Computed values

Crystal, Space group, Functional, Remark, Energy of mixing from SrZrO3 and SrHfO3 in the I4/mcm structure [meV/atom]
tetragonal Sr2HfZrO6, I4/m, rSCAN, doubtful: it includes the strain energy of another functional's geometry, 0.192